formula & case & method & remark & reaction energy for chemisorption from the gas, with reaction at the surface (negative = exothermic) [eV] \\
\hline
bare m-HfO₂(-111) with adsorbed H₂O & coverage 0.76 per nm², reacted: split into OH (on Hf) and H (on O), 1 O-H bond opened & r2SCAN+rVV10 & other products may be lower & -1.67 \\
adsorbed SiCl₄ on fluorinated monoclinic-phase ZrO₂(001) with a bridging F density of 7.5 nm⁻² & coverage 0.93 per nm², reacted: split into SiCl3 (on O and Zr) and Cl (on Zr), 1 Si-Cl bond opened & r2SCAN+rVV10 & not checked against measurements; other products may be lower & -1.58 \\
Si₂Cl₆ adsorbed on AlN(0001) with NH₂ on 3/4 of the top Al atoms and NH₃ on the remaining 1/4 & coverage 1.00 per nm², reacted: split into Si2NH2Cl5 (with NH2 from the surface, unbound) and Cl (on Al), 1 Si-Cl bond opened & RPBE-D3//r2SCAN+rVV10 & not checked against measurements; the slab has an unscreened polarization field; other products may be lower & -1.37 \\
atomic N adsorbed on hydroxylated wurtzite ZnO(10-10), with 3.0 terminal OH, 3.0 bridging OH and 3.0 H2O per nm² & coverage 0.75 per nm², reacted: NO (with O from the surface, on Zn) & r2SCAN+rVV10 & not checked against measurements; other products may be lower & -1.14 \\
SiH₂ on Si(100)-(2×1) where every dimer carries one OH on one atom and one H on the other, the OH always on the same side of the row & coverage 0.85 per nm², reacted: SiOH3 (with OH from the surface, on Si) & rev-vdW-DF2//r2SCAN+rVV10 & not checked against measurements; other products may be lower & -2.99 \\
MgCp2 adsorbed on Ge(100)-(2×1), with one Cl on each dimer atom & coverage 0.78 per nm², reacted: MgC10H10Cl (with Cl from the surface, on Cl and Ge), 4 Mg-C bonds opened & rev-vdW-DF2//r2SCAN+rVV10 & not checked against measurements; other products may be lower & -0.91 \\
HCl on clean W(110) & coverage 0.88 per nm², reacted: split into Cl (on W) and H (on W), 1 Cl-H bond opened & vdW-DF2 & the same calculation in r2SCAN+rVV10 missed its lab check; other products may be lower & -2.22 \\
atomic N adsorbed on hydroxylated rutile SnO2(110), with 4.7 terminal OH and 4.7 bridging OH per nm² & coverage 0.78 per nm², reacted: NO (with O from the surface, on Sn) & r2SCAN+rVV10 & not checked against measurements; depends on the slab's thickness; other products may be lower & -1.21 \\
B₂H₆ on an a-Al₂O₃ surface with an OH density of 7.2 nm⁻² & coverage 0.90 per nm², reacted: 1 of its B on 1 O, rearranged, and in the adsorbate 1 B-H bond opened & r2SCAN+rVV10 & not checked against measurements; one small patch, and a learned potential made the glass; the surface is metastable, as it has a lower form; other products may be lower & -0.96 \\
Hf(NEt2)4 adsorbed on α-cristobalite SiO2(101) with 4.9 single silanols per nm² & coverage 0.61 per nm², reacted: HfC16H41N4 (with H from the surface, on O) & rev-vdW-DF2//r2SCAN+rVV10 & the same calculation in r2SCAN+rVV10 missed its lab check; other products may be lower & -1.64 \\
C2H2 adsorbed on Ru(0001), with a full layer of H in fcc hollows & coverage 0.99 per nm², reacted: C2H3 (with H from the surface, on Ru) & r2SCAN+rVV10 & not checked against measurements; other products may be lower & -1.98 \\
AlMe3 adsorbed on bare Cu2O(111) & coverage 0.81 per nm², reacted: split into AlCH3 (on O), CH3 (on O) and CuCH3O (with CuO from the surface, unbound), 2 Al-C bonds opened & HSE06-D3//r2SCAN+rVV10 & not checked against measurements; counts from the monomer, though the vapour can be largely dimers; other products may be lower & -4.22 \\
Hf(OtBu)4 adsorbed on Mo(110), with half a layer of O in threefold hollows (2×1) & coverage 0.55 per nm², reacted: split into HfC12H27O3 (on O) and C4H9O (on Mo), 1 Hf-O bond opened & rev-vdW-DF2 & not checked against measurements; other products may be lower & -2.01 \\
EtOH adsorbed on hydroxylated bixbyite Y2O3(111), with 3.1 bridging OH per nm² & coverage 0.52 per nm², reacted: split into C2H5O (on Y) and H (on O), 1 O-H bond opened & r2SCAN+rVV10 & not checked against measurements; other products may be lower & -1.51 \\
HBr adsorbed on fluorinated β-Ga₂O₃(010) with 2.9 terminal and 8.7 bridging F per nm² & coverage 0.73 per nm², reacted: split into Br (on Ga) and H (on F), 1 Br-H bond opened & rev-vdW-DF2//r2SCAN+rVV10 & not checked against measurements; the surface is metastable, as it has a lower form; other products may be lower & -0.90 \\
AlMeCl2 adsorbed on bare RuAl(110) & coverage 1.00 per nm², reacted: split into AlCH3Cl (on Ru) and Cl (on Al and Ru), 1 Al-Cl bond opened & r2SCAN+rVV10 & this method missed its lab check; counts from the monomer, though the vapour can be largely dimers; other products may be lower & -2.58 \\